{"compound": "IrNiSi2", "space_group": "No. 31", "system": "shear strain of +2.25% between the [100] and [001] directions", "method": "LDA", "density of states within about 0.2 eV of the Fermi energy [states/eV per atom]": 0.180, "E(ε) − E(0) [meV atom⁻¹]": 2.541, "tangential stress [GPa]": 2.800}
{"compound": "SnGe", "space_group": "No. 119", "system": "uniaxial strain ∥ [110]: +2%", "method": "LDA", "remark": "doubtful: it includes the strain energy of another functional's geometry", "E(ε) − E(0) [meV atom⁻¹]": 5.555}